DFT results

r2SCAN+rVV10 gives the (010) surface plane of triclinic Ag1 Rb1 Te1 (P-1) a valence band maximum below the vacuum level of 3.99 eV.
r2SCAN+U gives monoclinic O9 Sc1 Sr2 V2 (Pm) a net spin moment of 0.00 μB per atom.
DFT-r2SCAN gives Fe3Co7 (R-3m) a compression modulus of 200 GPa.
r2SCAN+rVV10 gives a neutral Te vacancy in monoclinic F16 Ge2 Hf1 Mo1 O2 Te3 (C2) (Te-rich) a defect formation energy of 1.67 eV.